Simulation summary

crystal; space group; system; method; result
ordered W0.5Mo0.5Si; P4mm; neutral antisite Mo on the W sublattice (Mo_W), 32-atom supercell; rev-vdW-DF2; average DOS within approximately ±0.4 eV of the Fermi level 0.336 states/eV per atom
Si4Y3Zn2; C2/m; -; GGA-PBEsol; minimum optical phonon frequency ω_min at the Γ point (imaginary modes negative) 86.31 cm^-1
Lu2S2Te; Immm; -; HSE; calculated bandgap energy 2.53 eV
Co5MoTi6; Cmmm; -; SG4; average DOS within approximately ±0.4 eV of the Fermi level 0.959 states/eV per atom